According to DD-r2SCANH with spin-orbit coupling, Pb2BrCl3 (Pn-3m) has a theoretical energy band gap of 4.0 eV.
At the r2SCAN meta-GGA level, AcCuO₃ (Pm-3m, No. 221) shows a maximum local magnetic moment of 0.66 μ_B, a J_s of 0.00 T, an absolute spin polarisation at the Fermi level of 0.0 % and an energy of the lowest non-ferromagnetic order relative to the ferromagnetic state of -43 meV per magnetic atom.
According to derived from G₀W₀@r2SCAN (with r2SCAN's spin-orbit coupling added), KSnAs (P6₃mc, No. 186) has a theoretical absolute difference between the G0W0+SOC band gap and 1.7 eV of 0.32 eV.
At the r2SCAN+rVV10 level, Tl₂LaI₅ (P2₁/m, No. 11) shows an electron effective mass of 6.51 m_0.